Calculated properties

Calculations on the CSi₃ (11-20) surface (space group No. 156) (8.4 Å film) with DFT (PBEsol) (remark: doubtful: the gap is so narrow that the bands may be crossed or inverted) yield a computed band gap of 0.1 eV.
Calculations on ZrGeSi (space group No. 15) with DFT (PBE) yield a computed band gap of 0.0 eV.
With DFT (PBEsol), we obtain for the Ge₅Si (010) surface (space group No. 44) (12.0 Å film, hydrogen-capped) a computed band gap of 0.7 eV.
With DFT (LDA), we obtain for the w-aluminium nitride (10-10) surface (5.4 Å film) a computed band gap of 2.5 eV. Experimentally, bulk AlN (2H, P63mc) has a band gap of 6.2 eV (300 K).
With PW91, we obtain for the (11-20) surface of Pb3S2Se (space group P-3m1) (6.3 Å film) a computed band gap of 0.0 eV.
Calculations on the CuPt-type In₀.₅Al₀.₅P (11-20) surface (6.1 Å film) with HSE06@PBE yield a computed band gap of 1.3 eV. Experiment gives In0.5Al0.5P (alloy, F-43m) a smallest direct gap of 2.61 eV (film, 6e+17 carriers per cm³, p-type cladding layer in laser structure, photoreflectance).
With HSE06@PBE, we obtain for a two-dimensional structure of CdI2-type magnesium diiodide (4 layers) a computed band gap of 4.6 eV.
With PW91, we obtain for the bcc strontium (110) surface (16.5 Å film) a computed band gap of 0.0 eV. As measured, bulk Sr (phase not stated) has a band gap of 0 eV (metallic, no gap).
Calculations on the (110) surface of TiZrC2 (space group P4/mmm) (15.9 Å film) with PW91 yield a computed band gap of 0.0 eV.
Calculations on BaSrHf2O6 (space group Imm2) with r2SCAN0 yield a computed band gap of 6.5 eV.
With HSE06@PBE, we obtain for the ordered AlP₀.₅As₀.₅ (11-20) surface (space group No. 160) (5.9 Å film) a computed band gap of 1.0 eV.
Calculations on GePtS2Se2 (space group P2/m) with HSEsol yield a computed band gap of 0.8 eV.
With DFT (r2SCAN), we obtain for the (110) surface of Rb2ClBr (space group P4/mmm) (11.6 Å film) a computed band gap of 4.6 eV.
Calculations on the Ga₃AsSb₂ (100) surface (space group No. 119) (8.5 Å film) with DFT (LDA) yield a computed band gap of 0.4 eV.
Calculations on Al₂B₂As₃Sb (space group No. 8) with DFT (PBEsol) yield a computed band gap of 0.0 eV.
Calculations on ordered HfNi₄As₀.₅P₁.₅ (space group No. 38) with DFT (r2SCAN) yield a computed band gap of 0.0 eV.